Simulation summary

| formula | symmetry | case | method | frequency of the lowest Γ-point optical mode (negative values denote imaginary frequencies) [cm^-1] |
|---|---|---|---|---|
| Hf2CrMn3 | R-3m | +1.5% uniaxial deformation along [1-100], cell otherwise fixed | GGA-PBEsol | 142.3 |
| LiMgPtSb | F-43m | - | HSE | 76.18 |